Calculated properties

MgLaCuP$_{2}$ (space group P3m1, #156), (11$\bar{2}$0) surface, 8.2 Å film by DFT (r2SCAN) → electron affinity 2.75 eV
TiS$_{3}$ (space group Cmcm, #63), atomically thin sheet, 3 layers by DFT (LDA) → electron affinity 5.23 eV
BaI2O6 (space group C2/c), (110) surface, 12.3 Å film by r²SCAN+D3(BJ)-ATM → electron affinity 2.42 eV
Cd3Se2Te (space group Cc), (010) surface, 3.8 Å film by hybrid DFT (HSE06) → electron affinity 3.47 eV
Ag$_{3}$Te (space group I4/mmm, #139), (100) surface, 4.3 Å film by DFT (PBEsol) → electron affinity 4.04 eV
SrSiV2O8 (space group P-3), (10-10) surface, 9.2 Å film by optB86b-vdW → electron affinity 5.78 eV
LaInOSe$_{2}$ (space group Aem2, #39), (110) surface, 10.6 Å film by DFT (r2SCAN) → electron affinity 3.69 eV
KGaH$_{2}$ (space group Cmcm, #63), (001) surface, 18.0 Å film by HISS → electron affinity 2.74 eV
PdF4, (100) film, about 12 Å thick, with Cl for the outermost F by vdW-DF3-opt2 → electron affinity 8.04 eV
CaPtH4 (space group Immm), (100) surface, 11.6 Å film by r²SCAN+rVV10+SOC → electron affinity 3.67 eV
VHfTaO$_{6}$ (space group P4$_{2}$nm, #102), (100) surface, 4.7 Å film by hybrid DFT (HSE06) → electron affinity 3.45 eV
TiCl$_{3}$ (space group C2/c, #15), atomically thin sheet, 1 layer by r²SCAN+D3(BJ) → electron affinity 5.12 eV
RbCdInCl$_{6}$ (space group P312, #149), (11$\bar{2}$0) surface, 10.0 Å film by HISS → electron affinity 3.60 eV
Rb$_{2}$LiRhBr$_{6}$ (space group P$\bar{3}$m1, #164), (10$\bar{1}$0) surface, 18.9 Å film by hybrid DFT (HSE06) → electron affinity 3.28 eV
Al$_{3}$B$_{2}$P$_{4}$As (space group Cm, #8), (010) surface, 3.6 Å film by DFT (PBEsol) → electron affinity 4.00 eV
Mo$_{2}$VO$_{6}$ (space group P4$_{2}$/mnm, #136), (001) surface, 4.2 Å film by hybrid DFT (HSE06) → electron affinity 3.97 eV
Ga2GeTe (space group I-42d), (110) surface, 16.8 Å film by WC → electron affinity 3.93 eV
KCuO$_{2}$ (space group Cmcm, #63), (100) surface, 4.5 Å film by hybrid DFT (HSE06) → electron affinity 1.46 eV
InAl$_{3}$P$_{2}$Sb$_{2}$ (space group P3m1, #156), (11$\bar{2}$0) surface, 4.2 Å film by DFT (r2SCAN) → electron affinity 3.64 eV
Zr$_{2}$PdSe$_{6}$ (space group C2/m, #12), (100) surface, 9.9 Å film by DFT (r2SCAN) → electron affinity 5.01 eV
Rb$_{2}$CaCl$_{2}$I$_{2}$ (space group I4/mmm, #139), (100) surface, 10.6 Å film by DFT (r2SCAN) → electron affinity 1.25 eV
Ba$_{4}$SiCl$_{4}$ (space group C2/m, #12), (010) surface, 9.3 Å film by hybrid DFT (HSE06) → electron affinity 1.74 eV
BaSrSeTe (space group R3m, #160), (11$\bar{2}$0) surface, 4.6 Å film by DFT (PBEsol) → electron affinity 2.06 eV
CaAl$_{2}$Se$_{4}$ (space group I422, #97), (100) surface, 11.2 Å film by HISS → electron affinity 3.04 eV